Q: What does rev-vdW-DF2 give for LaZnSi (space group P$\bar{6}$m2)?
A: The density of states within about 0.2 eV of the Fermi energy is 0.839 states/eV per atom and the ⟨v$_{F}$⟩ is 2.921 10⁵ m/s.

Q: What does SOGGA give for a (100) film of BaZn2Sb2 (about 13 Å thick (on the ordered crystal's own axes))?
A: The density of states within about 0.2 eV of the Fermi energy is 0.379 states/eV per atom.

Task: estimate the N12 result for PdGaO2 (space group R-3m).
Answer: density of states within about 0.2 eV of the Fermi energy 0.130 states/eV per atom

Task: estimate the DFT-r2SCAN result for the (110) surface of MgHfIr2 (space group Fm-3m) (6.7 Å film) (remark: doubtful).
Answer: density of states within about 0.2 eV of the Fermi energy 0.521 states/eV per atom

Task: estimate the DFT-PBEsol result for the (010) surface of Ca3Zn (space group Pnma) (5.0 Å film).
Answer: density of states within about 0.2 eV of the Fermi energy 1.022 states/eV per atom

Task: estimate the DFT-PBEsol result for BaAuSn$_{3}$ (100) (space group I4mm) (5.0 Å film).
Answer: density of states within about 0.2 eV of the Fermi energy 0.687 states/eV per atom

Task: estimate the DFT-r2SCAN result for LaNbSi$_{3}$ (11$\bar{2}$0) (space group P6$_{3}$/mmc) (6.2 Å film).
Answer: density of states within about 0.2 eV of the Fermi energy 0.596 states/eV per atom

Q: What does DFT-r2SCAN give for the (010) surface of Ta3Nb2C5 (space group Immm) (4.4 Å film)?
A: The density of states within about 0.2 eV of the Fermi energy is 0.327 states/eV per atom.

Task: estimate the DFT-HSE06 result for a (001)-oriented film of TiTaSn (about 7 Å thick).
Answer: density of states within about 0.2 eV of the Fermi energy 0.520 states/eV per atom

Q: What does DFT-PBEsol give for Ba$_{3}$Pd$_{2}$Ga$_{2}$ (space group Immm)?
A: The density of states within about 0.2 eV of the Fermi energy is 0.600 states/eV per atom, the G$_{H}$ is 10.65 GPa, the Hill Young's modulus E$_{H}$ is 29.09 GPa, the ν$_{VRH}$ is 0.365, the longitudinal wave speed c$_{L}$ in a polycrystal is 2.824 km/s and the v$_{t}$ (polycrystal) is 1.300 km/s.

Q: What does DFT-r2SCAN give for Ni$_{3}$Si$_{4}$ (010) (space group C2/m) (3.6 Å film)?
A: The density of states within about 0.2 eV of the Fermi energy is 0.388 states/eV per atom.

Task: estimate the MS0 result for UIrSi$_{3}$ (100) (space group I4mm) (4.1 Å film).
Answer: density of states within about 0.2 eV of the Fermi energy 0.666 states/eV per atom, spin polarization near E$_{F}$ 51.59 % and largest local magnetic moment (spin contribution) 2.243 Bohr magnetons

Q: What does DFT-r2SCAN give for Ti$_{3}$W$_{4}$ (0001) (space group R$\bar{3}$m) (19.0 Å film)?
A: The density of states within about 0.2 eV of the Fermi energy is 0.773 states/eV per atom.

Task: estimate the MVS result for the (110) surface of Mg4Ag5Sn (space group P4/mmm) (7.2 Å film).
Answer: density of states within about 0.2 eV of the Fermi energy 0.382 states/eV per atom

Q: What does DFT-PBEsol give for the (100) surface of LaAgGa2Al (space group I-4m2) (8.5 Å film)?
A: The density of states within about 0.2 eV of the Fermi energy is 0.521 states/eV per atom.

Task: estimate the DFT-HSE06 result for the (100) surface of PtPd6Au2 (space group C2/m) (12.5 Å film).
Answer: density of states within about 0.2 eV of the Fermi energy 0.848 states/eV per atom